CrAlGe (space group Fdd2) was studied in r2SCAN meta-GGA, where its modulus of rigidity (G) equals 69 GPa and its modulus of elasticity in tension equals 162 GPa.
SrSn₃S₄ (space group R3, No. 146) was studied in r2SCANh, where its calculated energy gap equals 2.1 eV.
Mg₂In₄Se₃S₅ (space group Cm, No. 8) was studied in DD-r2SCANH with spin-orbit coupling, where its calculated energy gap equals 1.8 eV.
Zn2Sn3O8 (space group C2/m) was studied in r2SCAN meta-GGA, where its r²SCAN fraction of the positive part of CTE(300 K) compensated by modes with γ_i < 0 equals 7 % and its mean linear thermal expansion coefficient at room temperature within the full quasi-harmonic approximation (r2SCAN) equals 5.6 ppm/°C.
Ta₁₃Nb₂(210) surface (space group P4₂/mnm, No. 136) was studied in r2SCAN meta-GGA, where its specific surface energy equals 2.8 J m-2.
Within r2SCAN+U, CaVO3 (space group Pnma) (remark: the magnetic order is undecided) is found to have a net magnetic moment μ of 0.2 Bohr magnetons per atom.
Lu2CN (space group P4/mmm) was studied in r2SCAN meta-GGA, where its mass per unit volume equals 11.28 g/cc, its energy relative to the most stable decomposition products equals 155 meV/atom, its E_coh equals 6.40 eV per atom and its electronic density of states at the Fermi level N(E_F) equals 0.41 per eV per atom.
Measurements on Na2NiTiO4 (NaFeO2 type, R-3m) find a density of 4.29 g/cm³ (X-ray density). Na2NiTiO4 (space group Pbcm) was studied in r2SCAN+U, where its mass per unit volume equals 4.28 g/cc and its energy relative to the most stable decomposition products equals 13 meV/atom.
BaCu₃S₃ (space group P6₃/mmc, No. 194) (no spin) was studied in r2SCAN+rVV10, where its ΔH_f equals -0.8 eV per atom.
PtSn₃Se₄S₄(10-10) surface (space group P-3m1, No. 164) was studied in r2SCAN+rVV10, where its specific surface energy equals 0.6 J m-2.
Within r2SCAN+D3, PtRhTe3 (space group P63mc) is found to have a net magnetic moment μ of 0.0 Bohr magnetons per atom.
Within r2SCAN meta-GGA, Cs₄Pt₃S₅(0001) surface (space group R-3, No. 148) is found to have an IP of 3.0 eV.